Calculated properties

When La on Hf's site next to Nb on Hf's site in monoclinic HfO2 [P21/c] (charge +2, spin 1, about C1 symmetry, nucleus: Hf with 7 O at 2.00 to 2.42 Å, 7.44 Å from the atom with the most spin) is calculated with r2SCAN on HSE06 geometries, the spin density integrated over the atom's Voronoi cell is -0.013 electrons.